Calculated properties

Calculations on Kr (P6$_3$/mmc) with HSE06+D3 yield an electron band mass of 0.52 m₀. When Kr (solid, Fm-3m) is measured, the electron mass is 0.5 m_e (from Wannier series of methyl iodide impurity, impurity absorption spectra).
Calculations on Pd$_2$CaSrO$_6$ (Amm2) (ε_[010] = -0.8%, uniaxial) with DFT (PBEsol) yield an electron band mass of 1.10 m₀.
With DFT (LDA), we obtain for C$_5$H$_5$NS$_3$ (P$\bar{1}$) a m$_h$* (harmonic average over directions) of 3.556 m₀.
With DFT (PBEsol), we obtain for InIr$_2$Ca$_2$ (Immm) a cell volume per atom of 21.5 Å³/atom.
Calculations on VTa$_4$B$_6$ (Cmmm) with SOGGA11 yield a cell volume per atom of 10.7 Å³/atom.
Calculations on VZrS$_2$Se$_2$ (P$\bar{6}$m2) (at the lattice parameters of MoVS$_2$Se$_2$) with DFT (r2SCAN) yield a N(E) within ~0.2 eV of E$_F$ of 0.404 states/eV per atom, a spin polarization near E$_F$ of -25.81 % and a maximum spin magnetic moment on a single atom of 0.969 μ_B.
Calculations on VS$_2$ (P6$_3$/mmc) with mBEEF (remark: doubtful: a missing or small moment may come from starting with too little spin, or none) yield a N(E) within ~0.4 eV of E$_F$ of 0.661 states/eV per atom.
Calculations on CdTe (P4$_2$/mnm) (shear strain of +1.12% between the [001] and [110] directions) with GLLB-SC yield a m$_h$* (harmonic average over directions) of 0.252 m₀. In the lab, unstrained CdTe (zincblende, F-43m) shows a hole mass of 0.66 m_e (77 K).
Calculations on Mg$_2$Sn$_2$PbTe$_5$ (I4mm) (ε_[110] = +3%, uniaxial) with DFT (LDA) yield a cell volume per atom of 30.1 Å³/atom.
Calculations on Ag$_6$TaSb (P4/mmm) with hybrid DFT (HSE06) (remark: doubtful: it relaxed to a cell whose proportions differ from the given one's by over 8%) yield a calculated energy gap of 0.00 eV.
With WC, we obtain for Ga$_3$In$_2$As$_4$Sb (I$\bar{4}$m2) (remark: doubtful: it includes the strain energy of another functional's geometry) an E$_f$ of -0.21 eV atom⁻¹.
Calculations on Pb$_5$SrTe$_6$ (C2/m) with MVS yield a calculated lowest direct bandgap of 1.682 eV.